Computed values

Q: What does harmonic transition-state theory on optB88-vdW//rev-vdW-DF2 give for decomposition of adsorbed Ru(C2H5)F4 to adsorbed RuF4 and adsorbed C2H5 on the Ru(0001) surface (remark: the same calculation in rev-vdW-DF2 missed its lab check on barriers; the saddle has no imaginary mode on a rigid slab; further bonds break past the saddle)?
A: The log10 of the forward rate constant in s⁻¹ at 200 °C is 8.6, the log10 of the forward rate constant in s⁻¹ at 300 °C is 9.3, the log10 of the forward rate constant in s⁻¹ at 400 °C is 9.9 and the log10 kb (s⁻¹ per site, unit coverages) at 300 °C is 7.7.